SevenNet-l3i5 (machine-learned potential) run on Cs2NaHgF6 (space group Fm-3m), at 4 GPa finished: lowest ω_opt(Γ) (< 0 if imaginary) = 61.64 cm⁻¹
DFT-HSE06 run on Na2Ga2OSe3 (space group C2) finished: lowest ω_opt(Γ) (< 0 if imaginary) = 63.53 cm⁻¹
DFT-r2SCAN run on HfNb2Mo3 (space group Amm2) finished: room-temperature resistivity = 15 μΩ·cm
DFT-r2SCAN run on NiCr2SnO6 (space group R3) (remark: without LO-TO splitting) finished: maximum zone-center phonon frequency (no LO-TO splitting) = 651 cm⁻¹
MS0 run on LaRh2Si2P (space group I4/mmm) finished: volume per atom = 19 Å³ per atom
DFT (LDA) run on PtZn2In (space group I-4m2) finished: volume per atom = 15 Å³ per atom
PET-MAD-S 1.6 (machine-learned potential) run on ZrHf3N4 (space group I4/mmm) (remark: without LO-TO splitting) finished: maximum zone-center phonon frequency (no LO-TO splitting) = 514 cm⁻¹
DFT-HSE06 run on KTlO2 (space group R-3m) finished: volume per atom = 16 Å³ per atom
DFT-HSE06 run on La3SnO (space group Pm-3m) finished: calculated bandgap energy = 0.0 eV
HSE12s run on Sn2TaS3Te3 (space group P3m1) finished: DOS within ~0.2 eV of EF = 0.446 states/eV per atom
DFT-r2SCAN run on SrCu2O2 (space group I41/amd), biaxial ε∥ = +1.5%, (001) plane (remark: without LO-TO splitting) finished: maximum zone-center phonon frequency (no LO-TO splitting) = 612 cm⁻¹
SG4 run on TiRhCu (space group C2/c) finished: volume per atom = 14 Å³ per atom
revTPSS run on BaMg6Al2 (space group P4/mmm) (remark: doubtful) finished: DOS within ~0.2 eV of EF = 0.464 states/eV per atom
r²SCAN+D4 run on SO3 (space group Pnna) finished: calculated bandgap energy = 3.0 eV
DFT-r2SCAN run on Sc2MnAgC (space group P4/mmm), +1.5% uniaxial deformation along [001] finished: volume per atom = 16 Å³ per atom
DFT-r2SCAN run on CsPbBiF6 (space group P312) finished: D_calc = 5.005 g/cm³, mean nearest-neighbour distance = 2.385 Å, cell parameter a = 6.530 Å, lattice constant c = 5.958 Å, mean distance d_avg of the 2 nearest atoms from the F site = 2.373 Å